Calculated properties

1. MgZr₂Cu (P4mm): PET-MAD-S 1.6 (machine-learned potential) VRH shear modulus G 29.83 GPa, Young's modulus (Voigt–Reuss–Hill average) 77.72 GPa, elastic stiffness constant C11 95.17 GPa, elastic stiffness constant C12 37.90 GPa, elastic stiffness constant C13 56.77 GPa, elastic stiffness constant C33 105.2 GPa
2. TlCl₂Br (Cm): PET-OMat-S+D3(BJ) (machine-learned potential) VRH shear modulus G 5.99 GPa, Young's modulus (Voigt–Reuss–Hill average) 15.49 GPa, polycrystalline Poisson's ratio ν (Hill average) 0.293
3. Ba₂CaBi₂ (P3̄m1): PBEsol+D3(BJ) VRH shear modulus G 10.76 GPa, Young's modulus (Voigt–Reuss–Hill average) 28.83 GPa, elastic stiffness constant C11 44.53 GPa, elastic stiffness constant C12 27.14 GPa, elastic stiffness constant C13 18.01 GPa, elastic stiffness constant C33 53.65 GPa
4. Li₃BrICl (Cc): PET-OMat-S+D3(BJ) (machine-learned potential) VRH shear modulus G 6.85 GPa, Young's modulus (Voigt–Reuss–Hill average) 18.67 GPa, maximum zone-centre vibrational frequency of the computational cell 391.4 1/cm, alloy formation enthalpy from the Imm2 parent compounds Li₃BrI₂ and Li₃BrCl₂ 5.838 meV atom⁻¹, polycrystalline Poisson's ratio ν (Hill average) 0.362, longitudinal sound speed in the polycrystalline material 3.264 km s⁻¹
5. Ti₄S₇O (P1): MACE-MPA-0 (machine-learned potential) (remark: doubtful) VRH shear modulus G 15.30 GPa, Young's modulus (Voigt–Reuss–Hill average) 37.28 GPa, polycrystalline Poisson's ratio ν (Hill average) 0.218, longitudinal sound speed in the polycrystalline material 3.840 km s⁻¹, transverse sound velocity v_t of the polycrystalline aggregate 2.305 km s⁻¹, θ_D from elastic constants 276.2 K
6. BaAg2Al (R-3m): PET-MAD-S 1.6 (machine-learned potential) VRH shear modulus G 19.02 GPa, Young's modulus (Voigt–Reuss–Hill average) 49.44 GPa, elastic stiffness constant C11 91.01 GPa, elastic stiffness constant C12 38.74 GPa, elastic stiffness constant C13 20.90 GPa, elastic stiffness constant C33 50.34 GPa
7. LuIn₃C₆N₁₂ (R3): PET-MAD-S 1.6 (machine-learned potential) VRH shear modulus G 28.29 GPa, Young's modulus (Voigt–Reuss–Hill average) 75.19 GPa, maximum zone-centre vibrational frequency of the computational cell 2128 1/cm, alloy formation enthalpy from the R3̄c parent compounds Lu₂C₃N₆ and In₂C₃N₆ 3.108 meV atom⁻¹, polycrystalline Poisson's ratio ν (Hill average) 0.329, longitudinal sound speed in the polycrystalline material 5.265 km s⁻¹
8. BaAgIn₂ (R3m): PET-OMAD-S (machine-learned potential) VRH shear modulus G 19.32 GPa, Young's modulus (Voigt–Reuss–Hill average) 49.41 GPa, elastic stiffness constant C11 75.76 GPa, elastic stiffness constant C12 34.28 GPa, elastic stiffness constant C13 20.34 GPa, elastic stiffness constant C33 47.85 GPa
9. K₃Au₃P₂ (R3̄m): GGA-PBEsol VRH shear modulus G 9.86 GPa, Young's modulus (Voigt–Reuss–Hill average) 26.39 GPa, elastic stiffness constant C11 39.88 GPa, elastic stiffness constant C12 13.51 GPa, elastic stiffness constant C13 22.07 GPa
10. MgGa2GeN4 (Pmm2): GGA-PBEsol VRH shear modulus G 89.34 GPa, Young's modulus (Voigt–Reuss–Hill average) 227.0 GPa, polycrystalline Poisson's ratio ν (Hill average) 0.270, longitudinal sound speed in the polycrystalline material 7.377 km s⁻¹, transverse sound velocity v_t of the polycrystalline aggregate 4.138 km s⁻¹
11. In₄NP₂As (R3m): PET-MAD-S 1.6 (machine-learned potential) VRH shear modulus G 30.79 GPa, Young's modulus (Voigt–Reuss–Hill average) 80.69 GPa, elastic stiffness constant C11 114.2 GPa, elastic stiffness constant C12 48.78 GPa, elastic stiffness constant C13 42.26 GPa, elastic stiffness constant C33 145.1 GPa
12. Al₃Co₂ (P3̄m1): PET-OMat-S (machine-learned potential) VRH shear modulus G 74.89 GPa, Young's modulus (Voigt–Reuss–Hill average) 189.9 GPa, elastic stiffness constant C11 232.5 GPa, elastic stiffness constant C12 94.41 GPa, elastic stiffness constant C13 74.96 GPa, elastic stiffness constant C33 272.3 GPa
13. ordered Hf₀.₂₅Zr₀.₅Ti₀.₂₅N (P6̄m2): PET-MAD-S 1.6 (machine-learned potential) VRH shear modulus G 174.2 GPa, Young's modulus (Voigt–Reuss–Hill average) 418.9 GPa, elastic stiffness constant C11 478.8 GPa, elastic stiffness constant C12 104.9 GPa, elastic stiffness constant C13 99.38 GPa, elastic stiffness constant C33 551.6 GPa
14. InGa₄AlSb₆ (P3m1): SOGGA VRH shear modulus G 26.96 GPa, Young's modulus (Voigt–Reuss–Hill average) 68.84 GPa, elastic stiffness constant C11 90.96 GPa, elastic stiffness constant C12 33.89 GPa, elastic stiffness constant C13 28.71 GPa, elastic stiffness constant C33 97.68 GPa
15. ZrCoGe₂Si₂ (R3m): SevenNet-l3i5 (machine-learned potential) VRH shear modulus G 39.15 GPa, Young's modulus (Voigt–Reuss–Hill average) 106.4 GPa, elastic stiffness constant C11 156.9 GPa, elastic stiffness constant C12 108.3 GPa, elastic stiffness constant C13 97.26 GPa, elastic stiffness constant C33 223.7 GPa
16. SrSnHgO₂I₂ (Cm): MACE-MPA-0 (machine-learned potential) VRH shear modulus G 11.86 GPa, Young's modulus (Voigt–Reuss–Hill average) 31.14 GPa, polycrystalline Poisson's ratio ν (Hill average) 0.313, longitudinal sound speed in the polycrystalline material 2.677 km s⁻¹, transverse sound velocity v_t of the polycrystalline aggregate 1.397 km s⁻¹, θ_D from elastic constants 155.0 K